Simulation summary

crystal & space group & theory & log moment slope with log volume & hydrostatic bulk modulus [GPa] \\
\hline
RhPd2Pt3 & P4/mmm & r2SCAN meta-GGA & 11.2 & 217 \\
Nb5Cr & #65 & r2SCAN meta-GGA & 3.80 & 151 \\
Fe3AuAl4 & #123 & r2SCAN meta-GGA & 2.30 & 131 \\
YMnIrGe2 & #119 & r2SCAN meta-GGA & 0.66 & 131 \\
MoOF2 & #71 & r²SCAN+U+rVV10 & 0.10 & 45.8 \\
V2Pd9Al & #123 & r2SCAN meta-GGA & 1.86 & 184 \\
Gd2AuAl6Si4 & #166 & r2SCAN meta-GGA & 0.01 & 88.8 \\
Ba6PdCu & P-31c & r2SCAN meta-GGA & 0.09 & 12.2 \\
Ca2Ni3IrAs4 & P-4m2 & r2SCAN meta-GGA & 3.54 & 116 \\
Mn2CoAl3 & #123 & r2SCAN meta-GGA & 2.02 & 100 \\
Ba4MgSn3O12 & #229 & r2SCAN meta-GGA & 0.25 & 131 \\
W3Cr & #225 & r2SCAN meta-GGA & 9.50 & 295 \\